Computed values

amorphous Ga-Zn oxide (Ga:Zn = 2:1), mean spectrum of 8 random O atoms, defect-free, quenched sample 1, 1 eV broadening, energy scale calibrated to ZnO's measured peak by LAK with a full core hole on r²SCAN geometries (remark: such values missed their lab check; a learned potential made the glass) → leading-edge position of the O K-edge XAS at σ_abs = 0.25 Mb 532.73 eV, absorption-weighted mean photon energy ⟨E⟩ at the O K edge from 528 to 548 eV 538.75 eV, position of the only O K-edge absorption peak 534.9 eV
Ti(CH3)Cp2 adsorbed on Si/Ti-terminated C54-TiSi2(131) (axes a < b < c) by r²SCAN+rVV10//rev-vdW-DF2 (remark: the same calculation in rev-vdW-DF2 missed its lab check; an adsorbate's ring lies on the surface, and has nearly left its metal) → formation energy relative to Ti(s), CH4(g) and H2(g) 9.48 eV
isolated Co adatom on Cu(111) with 25% Mo in the top layer by RPBE (remark: not checked against measurements; functionals disagree on its spin; the added element's arrangement is assumed) → Ed (hopping, easiest direction) 0.477 eV, barrier for replacement of a surface-layer atom by the adatom (exchange process) 0.638 eV
polar orthorhombic (Pca21) HfO2 with Sc on 6.25% of the cation sites and V on 6.25% of the cation sites, stress-free, one quasi-random Hf28Sc2V2O64 cell, single domain, axis 1 the long one and 3 along the polarization as counted from fluorite by r²SCAN+rVV10 (remark: not checked against measurements) → piezoelectric stress coefficient e33 -2.47 C m⁻², piezoelectric stress coefficient e31 -4.16 C m⁻², piezoelectric stress coefficient e32 -2.79 C m⁻², piezoelectric stress coefficient e15 -0.50 C m⁻², piezoelectric stress coefficient e24 0.59 C m⁻²
monoclinic ZrO2 (space group P21/c), Ga on Zr's site next to a vacancy of O, charge -2, spin 1/2, on the O site with 3 Zr at a mean 2.09 Å, about C1 symmetry, nucleus: O with 4 Zr at 2.15 to 2.27 Å, 3.98 Å from the atom with the most spin by r²SCAN on HSE06 geometries → oxygen-17 quadrupole coupling constant (QCC) -0.56 MHz, site spin magnetisation (Voronoi-cell integration) 0.032 electrons
(NH2 + H)/Si(100)-(2×1) (one pair per dimer, all NH2 on one side of the row), Al atom (bonded to O and 2 C, and to N of the surface) of intact adsorbed AlMe2(OiPr), coverage 0.85 per nm² by HSE06 ΔSCF on r²SCAN+rVV10 geometries (remark: not checked against measurements) → Al 2p3/2 binding energy shift vs. gaseous dimethylaluminum isopropoxide (reference Al bonded to O and 2 C) -2.71 eV
indium gallium oxide (amorphous, 1 In per 2 Ga), Ga atom (bonded to 4 O; 3.72 Å from the defect) at an O vacancy (charge +2; the missing O was bonded to 1 In and 2 Ga; nearest metals Ga at 2.0 Å, Ga at 2.3 Å, In at 2.5 Å, Ga at 2.9 Å and Ga at 3.1 Å) by LAK on r²SCAN geometries (remark: such values missed their lab check; a learned potential made the glass) → C_Q(⁷¹Ga) -29.1 MHz
SiH3Cl* → SiH3* + Cl* on Ni/Si-terminated NiSi(111) with 1.9 (EtCp) per nm² already adsorbed, 1.54 nm² cell by harmonic transition-state theory on r²SCAN+rVV10//rev-vdW-DF2 (remark: the same calculation in rev-vdW-DF2 missed its lab check on clean surfaces' barriers; an adsorbed state may be short-lived) → lg(k_fwd/s⁻¹) at 200 °C 9.9, lg(k_fwd/s⁻¹) at 300 °C 10.3, lg(k_fwd/s⁻¹) at 400 °C 10.5
Al(CH3)2 adsorbed on Al-terminated θ-CuAl2(001) precovered with 2.2 Me-amd per nm², 1.83 nm² cell, Me-amd: N,N'-dimethylacetamidinate by rev-vdW-DF2 (remark: the layer has a lower arrangement that the search missed) → shortest Al(adsorbate)–Al(surface) bond length 2.62 Å, Al–C bond length in the adsorbate 2.00 Å, C–H bond length in the adsorbate 1.10 Å
a regular Si-O bond near the interface of SiO2 on Si0.5Ge0.5(001) strained to Si, 0.8 Å into the amorphous SiO2 from interface 1, total charge 0, reaction: Si-O + H2 → Si-H + H-O by r²SCAN + harmonic transition-state theory (remark: one path at one site in one model; only H's modes are counted; no tunnelling; not checked against measurements) → KIE (kH/kD) of the forward reaction at 125 °C 1.1, KIE (kH/kD) of the forward reaction at 400 °C 1.5, kr,H/kr,D at 125 °C 3.1, kr,H/kr,D at 400 °C 2.2
bixbyite indium oxide, missing indium atom neighboring gallium on the indium site, in its lowest form at each charge by DD-r²SCAN (remark: the supercell may bias an open shell's anisotropy; not checked against measurements) → lowest eigenvalue of the elastic dipole tensor in charge state 0 (positive for lattice expansion) -11.0 eV, median of the three elastic dipole tensor eigenvalues for the defect with charge 0 (positive when the crystal tends to expand) -6.5 eV, maximum eigenvalue of the elastic dipole tensor Pij for q = 0 (positive = expansive) -3.0 eV
tetragonal P42/nmc phase of HfO2 with selenium on 3.12% of the anion sites, stress-free, Hf32O62Se2 cell by hybrid DFT (HSE06) (remark: not checked against measurements; the tetragonal cell is distorted, and is tetragonal only on average) → shortest axis of the pseudocubic unit cell 5.132 Å, middle pseudocubic lattice parameter 5.137 Å, longest pseudocubic lattice parameter 5.318 Å
α-alumina (space group R-3c), lanthanum on the aluminum site neighboring germanium on the aluminum site, charge +2, spin 1/2, about C1 symmetry, nucleus: O with 4 Al at 1.88 to 2.24 Å and 1 O at 2.09 Å, with the most spin by PBEsol on HSE06 geometries → Fermi contact hyperfine coupling a_iso of ¹⁷O -33.0 MHz, electron–nuclear dipolar coupling constant T for ¹⁷O (A∥ = A_iso + 2T) -65.6 MHz, oxygen-17 quadrupole coupling constant (QCC) -5.73 MHz, site spin magnetisation (Voronoi-cell integration) 0.407 electrons
polar orthorhombic (Pca2_1) HfO2, Y on 12.5% of cation sites, Ti on 6.25% of cation sites, compensating O vacancies on 3.12% of O sites, stress-free, one quasi-random Hf26Y4Ti2O62 cell, uniform polarization reversal with the polar and spacer layers swapping roles by r²SCAN+rVV10 (remark: the polar phase is strongly distorted) → average anion displacement relative to the cations 0.447 Å, effective anion charge averaged over the switching path -1.95 e
GaN (space group P63mc), Ni on Ga's site at the threading edge (a-type) dislocation, Burgers vector 1/3⟨11-20⟩, line along [0001], glide plane (1-100), core structure: 8 ring, one defect per 10.4 Å of line by dielectric-dependent r²SCAN hybrid on r²SCAN geometries (remark: the same calculation in r2SCAN missed its lab check in Si; the clean core has a lower form, which was corrected for) → Eb to the dislocation (Eb > 0 attractive), EF at midgap, q_core = -1, q_bulk = 0 0.98 eV
subsurface interstitial N beneath the ferromagnetic Ni(111) surface, the most weakly bound atom of an adsorbed layer of 4.2 N atoms/nm² (2 per cell), with the others left on the surface, most stable site up to 2.15 Å deep by BEEF-vdW on rescaled rev-vdW-DF2 geometries (remark: the same calculation in rev-vdW-DF2 missed its lab check on pure metals) → ΔE vs. N(ads) 0.61 eV